Simulation summary

formula, space group, case, theory, average DOS within approximately ±0.4 eV of the Fermi level [states/eV per atom]
Ta2CN, P-3m1, "P substituting for N, 1 in 8", MGGAC, 0.401